Computed values

formula  space group  theory  calculated band gap [eV]
Cu2Hf3In2Se8  C2/m, no. 12  r²SCAN  0.8
Cs3YPu2Se6  C2/m  HSE06  2.4
AlPt2Y2  Immm, no. 71  r²SCAN  0.0
MnNi4Pt4  I4/mmm, no. 139  r²SCAN  0.0
Ba2O3Zn  C2/c, no. 15  GW (G0W0@r2SCAN)  5.0
Cl6LiPaRb  P-31c, no. 163  HSE06  3.5
C17H20N2  P21  HSE06  3.5
AcCFN2  P2_1/m, no. 11  HSE06  4.7
As2Cs2CuK3  P6_3/mmc, no. 194  HSE06  0.9
F8Pd2Ru  C2/m, no. 12  r²SCAN  0.7
NiO8S2Tl  C2/m, no. 12  HSE06  0.5
Cs2LiEuBr6  Fm-3m  HSE06  1.4
AlBaGaPd2  P4/nmm, no. 129  r²SCAN  0.0
K2SCl4  I4/mmm  HSE06  3.4
Be2F8Rb3  R-3m, no. 166  HSE06  0.0
C6H10N8S2  C2/c, no. 15  HSE06  5.0
FK2ORb  P2_1/m, no. 11  HSE06  2.6
Ca4N2Pd  Cmcm, no. 63  HSE06  0.8
Co5MgSc12  Immm, no. 71  r²SCAN  0.0
Li4NiMoO6  C2  HSE06  3.0
Fe3B2  Immm  HSE06  0.0
C7H5ClN2O2  P-1, no. 2  HSE06  3.1
In2RhSn  Cmcm, no. 63  r²SCAN  0.0
Ba6PdSr3  R-3m, no. 166  r²SCAN  0.0